Within r²SCAN, an In atom (bonded to 5 O; 3.99 Å from the defect) at an O vacancy (charge 0; the missing O was bonded to 2 In and 1 Zn; nearest metals Zn at 1.7 Å, In at 1.8 Å, In at 2.2 Å, Zn at 2.7 Å and Zn at 3.1 Å) in InGaZnO4 in the amorphous state (remark: such values missed their lab check, which had only other elements; a learned potential made the glass) is found to have a nuclear quadrupole interaction constant C_Q(¹¹⁵In) of 323 MHz and an EFG tensor asymmetry of 0.39.